First-principles data

Calculations on CaCl4Rb2 [I4/mmm] with HSE06 yield a calculated direct band gap of 6.40 eV. Calculations on CsLiTe [Pmma] with r2SCAN+rVV10 yield an average volume per atom of 40 Å3/atom. Calculations on F4MgPd [I4/mcm] with HSE06 yield a calculated direct band gap of 3.22 eV. Calculations on Al3BaMg2 [P6/mmm] with PBEsol yield an average volume per atom of 23 Å3/atom. Calculations on Mo5P2Si [I4/mcm] with r2SCAN, from the Fermi surface yield a directionally averaged Drude plasma energy of 3.87 eV. With r2SCAN with independent particles and HSE06's gap, we obtain for NaMgAl(CN2)F4 [Pnma] (gap: HSE06, wavelength: 546, thickness: 500) a difference in optical absorption threshold between polarizations of 2.52 eV, an absorption coefficient at 546 nm of 0.00 per μm, a high-frequency dielectric constant ε_∞ in the independent-particle approximation of 2.42 and an Abbe number of 47.8. With r2SCAN, we obtain for Ga2K [Imma] an average volume per atom of 24 Å3/atom. Calculations on ordered K0.5Na0.5IO3 [P21/c] with r2SCAN (remark: without LO-TO splitting) yield a highest-frequency Γ mode without LO–TO splitting of 803 cm⁻¹. Calculations on F5H3Sr [P1] with HSE06 yield a calculated direct band gap of 9.55 eV. Calculations on AlNb2Sc [Fm-3m] with r2SCAN+rVV10 yield a total magnetic moment per atom of 0.0 μB per atom. With r2SCAN+rVV10, we obtain for Mn3S2Se [Imm2] a DOS effective mass of electrons m_de of 3.61 m0, a lightest principal electron mass of 1.34 m0, a heaviest principal electron mass of 2.99 m0, an interband spacing to the next-higher band at the electron band edge of 0.06 eV, a valence-band DOS effective mass of 2.77 m0 and a minimum eigenvalue of the hole effective-mass tensor of 0.61 m0. With r2SCAN, we obtain for BrCaNZn [Cmcm] (temperature: 300) a r2SCAN-BTE phonon thermal conductivity at 300 K, maximised over all directions of 11.05 W/m-K, a lattice thermal conductivity along the least conductive direction at 300 K (r2SCAN) of 3.17 W/m-K, a ratio of the largest to the smallest principal lattice thermal conductivity at 300 K calculated with r2SCAN of 3.5, a lattice contribution to the thermal conductivity at 300 K (directional average, single isotope per element, r2SCAN + BTE) of 7.11 W/m-K, a mean phonon Γ/ω (r2SCAN, 300 K) of 1.8 % and a Wigner coherence term as a fraction of the total lattice thermal conductivity at 300 K (r2SCAN, Boltzmann transport) of 2 %.